Calculated properties

r2SCAN+rVV10 run on BiAl3Te6 [C2/m, monoclinic] finished: formation energy = -0.41 eV per atom
r2SCAN+rVV10 run on ordered Ca4Mg0.5Cd1.5As2Te3 [P-3m1, trigonal] finished: G = 31 GPa, Young's modulus = 76 GPa